Eu1 Si8 Sr3 in R32, No. 155 | SevenNet-0 (machine-learned potential) | lowest optical phonon at the zone centre (negative if imaginary): 25.15 cm⁻¹
rock-salt boron nitride | rev-vdW-DF2 | formation energy: 0.37 eV per atom; vs measured: BN (hexagonal, P63/mmc): formation enthalpy = -60.2 kcal/mol (298 K, fluorine combustion calorimetry)